First-principles data

monoclinic Ga₃In₂N₆Sc [Pm, monoclinic]; LDA (remark: doubtful: it includes the strain energy of another functional's geometry); enthalpy of mixing ΔH_mix from the P21/m end members Sc₂InN₃ and Ga₂InN₃ -22.65 meV per atom